compound, space group, system, method, remark, magnetic moment [Bohr magnetons per atom]
Ni2Mo3O8, P63mc, +1% biaxial strain in the (0001) plane, HSE06 hybrid DFT, doubtful: a label or description may not fit the structure that was computed, 0.31
FeBiO₄, I4₁md, -, r2SCAN meta-GGA, "doubtful: a missing or small moment may come from starting with too little spin, or none", 0.52
SrCrMoO₆, Cm, -, r²SCAN-L, -, 0.22
PuRhIn, P6̄2m, -, optB88-vdW, not the ground state, 1.72